Calculated properties

rhombohedral intermetallic Ti₃Ag₃Ni₂ (R3̄m)
functional: SevenNet-l3i5 (machine-learned potential)
lowest zone-center optical phonon frequency (negative if imaginary): -74.35 cm⁻¹

YNiCu (Pmma)
functional: DFT (LDA)
lowest zone-center optical phonon frequency (negative if imaginary): 84.18 cm⁻¹

tetragonal calcium magnesium zinc silicide CaMgZnSi₂ (I4̄m2)
functional: MACE-MPA-0 (machine-learned potential)
lowest zone-center optical phonon frequency (negative if imaginary): 99.09 cm⁻¹

trigonal intermetallic Mg₃Pd₄Hg₂ (P3̄m1)
functional: MACE-MPA-0 (machine-learned potential)
lowest zone-center optical phonon frequency (negative if imaginary): 35.75 cm⁻¹

tetragonal hafnium selenide Hf₅Se₄ (I4/m)
functional: PET-OMat-S (machine-learned potential)
lowest zone-center optical phonon frequency (negative if imaginary): 78.02 cm⁻¹

tetragonal intermetallic Pd₂CuSn (P4/mmm)
functional: DFT-PBEsol
lowest zone-center optical phonon frequency (negative if imaginary): 100.6 cm⁻¹

Nb8Fe (Fmmm)
functional: MEAM (force field)
lowest zone-center optical phonon frequency (negative if imaginary): 77.84 cm⁻¹

orthorhombic barium yttrium lithium selenide BaYLiSe₃ (Cmcm)
functional: MACE-MPA-0 (machine-learned potential)
lowest zone-center optical phonon frequency (negative if imaginary): 46.87 cm⁻¹